{"formula": "C3N2H4I", "sg": "C2/m", "xc": "rVV10", "remark": "doubtful", "harmonic average of the effective mass of holes over crystal directions [m0]": 2.943}
{"formula": "2H-S2V", "case": "scandium substituting for vanadium, on 1 of 8 sublattice sites", "xc": "vdW-DF-C09", "DOS near E_F (about ±0.4 eV) [states/eV per atom]": 0.644, "spin polarisation of the electronic states near the Fermi level [%]": -7.27, "total spin magnetic moment of the cell [μ_B]": 2.385, "maximum site-projected spin moment [μ_B]": 0.624}
{"formula": "SrCa3Rh", "sg": "P-1", "xc": "SCAN+rVV10", "remark": "doubtful: it includes the strain energy of another functional's geometry", "formation energy per atom [eV/atom]": -0.23}
{"formula": "rock salt AlN", "case": "silver substituting for aluminum, on 1 of 27 sublattice sites", "xc": "r²SCAN", "theoretical maximum gap around the Fermi energy [eV]": 3.883, "theoretical gap between the highest occupied and lowest unoccupied levels [eV]": 0.224, "measured": "undoped AlN (phase not stated): band gap 6.2 eV (extrapolated to 0 K, Varshni fit)"}
{"formula": "Hf4TaNb3N8", "sg": "Pm", "case": "neutral Hf vacancy (site 2 of 4), 32-atom cell", "xc": "HSE06", "DOS near E_F (about ±0.4 eV) [states/eV per atom]": 0.272}
{"formula": "FeCo5Ni6", "sg": "Immm", "xc": "EAM (force field)", "bulk modulus [GPa]": 174}
{"formula": "CuIrRu (001)", "sg": "P4/nmm", "case": "10.8 Å thick", "xc": "PBEsol+DMFT", "theoretical bandgap energy [eV]": 0.00}
{"formula": "Pt3Sn4 (001)", "sg": "C2/m", "case": "5.4 Å thick", "xc": "PBEsol", "surface energy σ [J/m2]": 0.88}